Simulation summary

- 4H-SiC, Ge dopant on a Si site neighboring a F dopant on a C site, 4H polytype, charge 0, spin 1/2, on the hexagonal site of Si and the quasi-cubic site of C, about C1 symmetry, nucleus: Si with 4 C at 1.86 to 1.89 Å, 3.33 Å from the atom with the most spin: HSE (remark: the isotropic part lacks core polarization) isotropic ²⁹Si hyperfine coupling a -43.5 MHz, axial ²⁹Si hyperfine coupling b (A∥ = a + 2b) -3.59 MHz